| Crystal | System | Functional | Remark | Distance from Ru to its nearest bonded O neighbour [Å] | Maximum Ru–O bond length [Å] | Smallest r(Ru–Si) to a substrate atom [Å] | Length of the longest bond from ruthenium to surface silicon [Å] | Vertical position with respect to the top non-H surface atom prior to adsorption [Å] |
|---|---|---|---|---|---|---|---|---|
| silicon (100) surface in the 2×1 reconstruction with one fluorine atom bonded to each dimer atom | Ru atom (in O2Ru; bonded to 2 O, and to 2 Si of the surface) of reacted RuO4 (split into O2Ru (on Si) and 2 × O (on Si)), adsorbed at an areal density of 0.85/nm² | r2SCAN+rVV10 | other products may be lower | 1.66 | 1.79 | 2.33 | 2.41 | -0.7 |